DFT results

[r2SCAN on r2SCAN+rVV10 geometries] bare MgO(100), surface Mg atom (bonded to 5 O, and to N of the adsorbate; 0.1 Å above the adsorbate-free surface's top heavy atom) beside intact adsorbed HNMe2, coverage 0.71 per nm²: ground-state partial charge on Mg from Bader analysis = 1.68 e, net Bader charge of the core-ionized magnesium atom, core-hole charge included = 2.27 e
[PBE0-D3(BJ)] the gas-phase reaction Cu(iPr-amd) → Cu(CH3) + CH3CH(CH3)NC(CH3)NCHCH3, iPr-amd: N,N'-diisopropylacetamidinate: size of the transition state's single imaginary frequency = 411 1/cm, breaking C–C bond length in the transition state = 2.068 Å, transition-state Cu–N bond length for the bond being broken = 2.649 Å, Cu···C distance in the TS geometry (bond making) = 1.94 Å
[r2SCAN ΔSCF] In-Ga-O in the amorphous phase (In:Ga at. ratio 2:1), O atom (of a hydroxyl; neighbours Ga at 1.98 Å (which has 3 O), In at 2.28 Å (5 O), In at 2.30 Å (6 O); H at 1.009 Å; 1.01 Å from the defect) at interstitial H (charge -1; as a hydroxyl; nearest metals Ga at 2.4 Å, In at 2.7 Å, In at 2.8 Å, In at 2.8 Å and In at 3.2 Å) (remark: a learned potential made the glass; it may ionize in a larger cell; metals trap two of the electrons, and in HSE06 such forms are almost never as stable as charge +1; without the cell's charged background, about 0.2 eV higher per unit of positive charge): O 1s core-level binding energy shift relative to the O average in the defect-free film = 1.26 eV
[r2SCAN+rVV10] Si(111) covered by 1 ML H (one per top Si atom), etch step (*Si)SiH(OH)2 + HF(g) + H2O(g) → *SiH + H2O(g) + SiHF(OH)2(g) (HF breaking the last Si-Si back bond, with H2O as the proton's relay), lateral cell area of 1.15 nm²: Si-H distance of the newly formed bond in the product = 1.50 Å
[DFT-PBEsol] wurtzite Ga0.75Sc0.25N with Lu on 12.5% of the cation sites, stress-free, one quasi-random Ga30Sc12Lu6N48 cell, uniform polarization reversal through the layered hexagonal structure (remark: the same calculation in r2SCAN+rVV10 missed its lab check; real films switch at far lower fields): E_c (intrinsic, max. path slope, forward) = 15.5 MV/cm, intrinsic coercive field from the maximum slope of the switching path, backward = 15.4 MV/cm
[r2SCAN+rVV10] Pca2₁ HfO₂ with 6.25% Nd on cation sites, compensated by vacancies on 1.56% of O sites, (111) film, +2% biaxial strain, one Hf₃₀Nd₂O₆₃ SQS: Born effective charge Z* of Nd (average) = 4.13 e, Born effective charge Z* of Hf (average) = 5.18 e, Born effective charge Z* of O (average) = -2.60 e
[LDA on r2SCAN+rVV10 geometries] La in place of Hf at the 180° domain wall on (110) in polar orthorhombic (Pca21) Hf0.5Zr0.5O2, with the tetragonal pattern reversed and the polar layers in register, cations ordered in planes that alternate along c, charge -1, defect at (0.5, 0.5, 0) of the non-polar parent's cell, one defect per 74 Å² of wall, wall moving with oxygen crossing the cation plane (remark: not checked against measurements; depends on the cell's width): domain-wall motion barrier without the defect, for the same wall area = 0.257 eV
[PBE0-D3(BJ)/SMD//B3LYP-D4 with no outer waters] [Co(NH₃)₃(H₂O)₃]²⁺ + NH₃ ⇌ [Co(NH₃)₄(H₂O)₂]²⁺ + H₂O in water (remark: the same calculation in ωB97M-V/SMD missed its lab check; the method's mean absolute error on like measurements is 8.8 log units): binding constant expressed as log10 K at 25 °C = 4.7
[B3LYP-D4/C-PCM with no outer waters] aqueous [Co(C5H5N)(H2O)5]²⁺, octahedral, quartet, ligand bound by 1 ring N; ligand, in any protonation state: pyridine: r(Co–N_ring) = 2.108 Å, shortest Co–OH2 bond length = 2.132 Å, greatest cobalt–oxygen bond length to an aqua ligand = 2.148 Å
[RPBE + Boltzmann transport] Al6Re [Cmcm] (remark: the same calculation in r2SCAN missed its lab check): EMFP at 295 K, ∥ a (ρλ product / phonon-limited resistivity) = 5.95 nm, λ_b at 295 K, electron mean free path from (ρλ)_b/ρ_ph,b = 6.14 nm, phonon-limited electron mean free path at 295 K along the c axis, calculated as ρλ divided by the phonon-limited resistivity = 4.93 nm, current-weighted electron MFP along a at 295 K = 6.64 nm, current-weighted electron mean free path along the b axis at 295 K = 7.03 nm, current-weighted electron MFP along c at 295 K = 5.80 nm
[rev-vdW-DF2] the reaction ScCl* + H* → Sc* + HCl* on Al/Sc-terminated Al3Sc(111) (remark: this method puts whole depositions too far uphill): reaction energy relative to isolated adsorbed species, without coadsorbate interactions = 2.80 eV
[ωB97M-V//ωB97X-D3(BJ)] the gas-phase dissociative ionization e⁻ + GaMe(NHtBu) → Ga(NHtBu)⁺ + CH3 + 2 e⁻ (remark: not checked against measurements): thermochemical threshold E_th(0 K) = 8.72 eV
[LDA on r2SCAN+rVV10 geometries] zero-bias MIM junction of FE Hf₀.₅Zr₀.₅O₂(001) (Pca2_1) with W(110) on both sides, film thickness 8 cation layers, ordered cations, bcc W constrained to the film's in-plane lattice, abrupt junctions, one domain, P vs. cubic fluorite, top interface fully Al-substituted in its last cation plane and deficient by 1/2 O per cation of that plane, P towards the substituted interface (remark: the same calculation in HSE06 missed its lab check): electron barrier Φ_e at the interface with negative bound polarization charge = 1.30 eV, conduction-band offset from the electrode Fermi level (P toward the interface) = 1.17 eV, hole Schottky barrier height with polarization pointing away from the interface = 2.69 eV, p-type SBH (polarization into the interface) = 2.82 eV
[r2SCAN+rVV10] bare tungsten(110), acetylacetone (enol) adsorbed, lateral cell area: 1.13 nm²: adsorption-induced dipole moment per cell, positive if its positive end points away from the surface = 0.67 e Å, ΔWF upon adsorption = -1.08 eV, zero-point correction to the adsorption energy, ΔE_ZPE = -0.06 eV, harmonic adsorption entropy at 250 °C and 1 bar = -240 J/(mol K)
[rev-vdW-DF2 on r2SCAN+rVV10 geometries] hydrogenated amorphous SiCN with 39 atomic percent hydrogen (simulated as Si₃₆N₂₂C₂₈H₅₄), one NO molecule, lowest-energy solute site in one amorphous cell, centred 2.24 Å from the nearest atom of the solute-free host, minimum solute–host separation r(N–H) = 2.24 Å (remark: not checked against measurements; the glass is a bond-switching model; the search can miss sites where the gas takes an electron or reacts): E(host + dissolved gas) − E(host) − E(free gas) = -0.28 eV
[optB88-vdW//rev-vdW-DF2] CHCHCC_ads on copper (111) (remark: the same calculation in rev-vdW-DF2 missed its lab check): formation energy w.r.t. CH₄(g) + H₂(g) = 6.82 eV
[r2SCAN+rVV10//rev-vdW-DF2] SiH₃F_ads on molybdenum (110) (remark: the same calculation in rev-vdW-DF2 missed its lab check on binding energies): ΔG_ads (harmonic approximation, 200 °C, 10 Pa) = -1.67 eV, ΔG_ads (harmonic approximation, 300 °C, 10 Pa) = -1.42 eV, ΔG_ads (harmonic approximation, 400 °C, 10 Pa) = -1.17 eV
[r2SCAN+rVV10] Na adatom on a free-standing 1H-MoS₂ monolayer with a V_S2 column vacancy (top and bottom S of the same column missing) (remark: not checked against measurements): E_b for penetration through the sheet, from the landing site = 6.37 eV
[PBE0-D3(BJ)//ωB97X-D3(BJ)] gas-phase dissociative electron attachment e⁻ + InH(NMe2)2 → In(NMe2)2 + H⁻ (remark: not checked against measurements): thermochemical threshold E_th(0 K) = 2.21 eV
[r2SCAN on HSE06 geometries] wurtzite zinc(II) oxide [P6₃mc], zinc-site copper (CuZn), charge +1, spin 1, about C1 symmetry, nucleus: O with 1 Cu at 1.89 Å and 3 Zn at 2.03 to 2.04 Å, 1.89 Å from the atom with the most spin, mean of 2 alike: nuclear quadrupole coupling constant of ¹⁷O = -3.74 MHz, Voronoi atomic spin population ρ = 0.220 electrons
[r2SCAN+rVV10] slab model of the orthorhombic Pca21 HfO₂ (011) surface (free-standing, 8 cation layers), biaxially strained by -3%, positive and negative faces capped with OH⁻ and H⁺ respectively, 1 of each per 35 Å² cell, polar axis [001] (remark: not checked against measurements; it may have no barrier to the lower form; only metastable): cation layer 7 effective coordination number (layers numbered from the +P face) = 6.9, cation layer 8 effective coordination number (layers numbered from the +P face) = 5.4
[HSE06-D3(BJ)//r2SCAN+rVV10] a-Al₂O₃ slab with 7.2 surface OH per nm², reaction Zr(NMe2)4 → Zr(NMe2)3* + NMe2* (Zr(NMe2)4 = tetrakis(dimethylamido)zirconium), lateral cell area: 1.11 nm² (remark: not checked against measurements; one patch of a glass that a learned potential made; other bonds change too; the slab has a lower form): reaction energy from the separated reactants to the adsorbed products, with the surface annealed = -1.40 eV
[ωB97M-V//ωB97X-D3(BJ)] reaction LaCl₂I(g) → LaCl₂(g) + I(g) (remark: not checked against measurements; includes a large, rough spin-orbit shift): 0 K bond dissociation energy = 3.86 eV
[B3LYP-D4/C-PCM] first intermediate in the aqueous cleavage of the Si-O bond of Si(OSiH3)(OH)F-OSiH3 (a cluster model of SiO2) by water (helped by H3PO4), 3 further explicit waters, etchant at 1 mol/L, associative path; at this point: adduct: distance between the central Si and the leaving O = 1.649 Å
[ωB97M-V//ωB97X-D3(BJ)] gaseous SbClBr, name: bromochloroantimony (remark: a ground state's spin is unsure): energy of the relaxed anion relative to the anion at the neutral geometry = -0.14 eV
[optB88-vdW//r2SCAN+rVV10] amorphous WO₃ with 4.1 × 10¹⁴ OH/cm² (model of W native oxide), reaction O-[C5H13O2Si]* + Hf(NMe2)4 → O-Hf(NMe2)3* + [C5H13O2Si]NMe2 (Hf(NMe2)4 = tetrakis(dimethylamido)hafnium) at a full inhibitor layer of trimethoxy(propyl)silane (bound by Si(nPr)(OMe)3 + H* → SiC5H13O2* + CH4O; 2.0 per nm²), less one molecule per cell,, lateral cell area: 1.46 nm² (remark: not checked against measurements; one patch of a glass that a learned potential made; the separated products may be too high): reaction energy between isolated reactants and isolated products = -0.44 eV
[RPBE//rev-vdW-DF2] surface reaction cyclo[CCCHCHCH]* → CHCHCHCC* over the Ni/Si-terminated (111) plane of NiSi (remark: not checked against measurements): reaction energy relative to isolated adsorbed species, without coadsorbate interactions = 0.99 eV
[DFT-HSE06] alpha-quartz silicon dioxide [P3₂21], arsenic–fluorine defect pair (AsSi–FO), charge +1, spin 1/2, about C1 symmetry, nucleus: F with 1 Si at 1.58 Å, part of the defect, 2.97 Å from the atom with the most spin (remark: this charge is never the stable one; in a test radical the isotropic part was over 25% off the all-electron value): isotropic part of the fluorine-19 hyperfine coupling = 9.47 MHz, anisotropic ¹⁹F hyperfine constant b (A∥ = a + 2b) = 2.40 MHz
[RPBE//r2SCAN+rVV10] CoCl2(10-14) with one added CoCl2 unit, reaction Co(CH3)2* → Co(CH3)2(g) at the added Co atom (originally bonded to 4 Cl), 1.49 nm² cell (remark: not checked against measurements; another spin state is close in energy; its electronic state is in doubt): energy cost of releasing the etch product from the surface into the gas phase = 1.34 eV
[scalar-relativistic Hartree-Fock] cadmium–indium neutral-atom pair in isolation, lowest state found, E(AB) − E(A) − E(B) (remark: not checked against measurements): interaction energy at a separation of 1.4 Å = 51.06 eV, interaction energy at a separation of 1.5 Å = 33.79 eV, interaction energy at a separation of 1.6 Å = 22.65 eV, interaction energy at a separation of 1.8 Å = 10.64 eV, interaction energy at a separation of 2 Å = 5.265 eV, interaction energy at a separation of 2.2 Å = 2.571 eV
[CCSD(T)//ωB97X-D3(BJ)] the gas-phase dissociation RuCl3 → RuCl2 + Cl (remark: not checked against measurements): 0 K bond dissociation energy = 2.33 eV
[r2SCAN ΔSCF] low-density a-InGaZnO₄ model with ρ = 5.53 g·cm⁻³, O atom (of a hydroxyl; neighbours In at 2.13 Å (which has 5 O), In at 2.16 Å (6 O); H at 0.982 Å; 0.98 Å from the defect) at interstitial H (charge -1; as a hydroxyl; nearest metals Zn at 2.3 Å, In at 2.5 Å, In at 2.6 Å, In at 3.0 Å and Ga at 3.5 Å) (remark: a learned potential made the glass; metals trap two of the electrons, and in HSE06 such forms are almost never as stable as charge +1; includes a lasting rearrangement of the glass; without the cell's charged background, about 0.2 eV higher per unit of positive charge): O 1s core-level binding energy shift relative to the O average in the defect-free film = 0.48 eV